{"compound": "Ba4Bi2S", "space_group": "I4/mmm", "system": "at 4.5 GPa", "method": "PBE0", "computed band-gap energy [eV]": 1.60}
{"compound": "CoPt₇", "space_group": "Fm3̄m", "system": "ε_biax = +2% in the (001) plane, all other strains zero", "method": "HISS", "remark": "doubtful", "net spin moment [μB/atom]": 0.68}
{"compound": "ZrNbAg₆", "space_group": "Amm2", "method": "HSE06", "computed band-gap energy [eV]": 0.00}
{"compound": "IrPt5", "space_group": "C2/m", "system": "at 16 GPa", "method": "HSE12", "near-Fermi-level density of states (DOS, window half-width ≈ 0.2 eV) [states/eV per atom]": 0.816}
{"compound": "lithium niobite (LiNbO₂)", "system": "-3.6% axial strain in the [112̄0] direction", "method": "HSE06", "computed band-gap energy [eV]": 2.23}
{"compound": "Bi2CF2", "space_group": "P-3m1", "method": "rVV10", "mean atomic volume [Å³ per atom]": 17.4}
{"compound": "Cu₂ZnSiSe₂Te₂", "space_group": "C2", "method": "PBEsol", "unit-cell edge length a [Å]": 12.67, "unit cell dimension b [Å]": 5.731, "lattice constant c [Å]": 5.712, "crystal density [g/cm³]": 5.645, "mean nearest-neighbour distance [Å]": 2.415, "β (conventional cell) [°]": 116.0}
{"compound": "Y₂Si₂S₇", "space_group": "C2/m", "method": "r2SCAN", "polycrystalline shear wave velocity [km s⁻¹]": 2.993, "θD^el [K]": 343.4}
{"compound": "La2Sn2O7", "space_group": "Fd-3m", "system": "-3% uniaxial strain along [001]", "method": "r2SCAN", "conduction-band effective mass [m0]": 0.36}
{"compound": "Co₅Si", "space_group": "P6̄2m", "method": "PET-OMat-S (machine-learned potential)", "remark": "without LO-TO splitting", "maximum zone-center phonon frequency (no LO-TO splitting) [cm^-1]": 334}
{"compound": "Cu2ZnGeTe4", "space_group": "Ama2", "method": "HSE06", "computed band-gap energy [eV]": 0.00}
{"compound": "C₂₆H₈F₄N₄S₂", "space_group": "P2₁/c", "method": "r2SCAN+D3(BJ)", "reciprocal of the direction-averaged inverse hole effective mass [m0]": 3.061}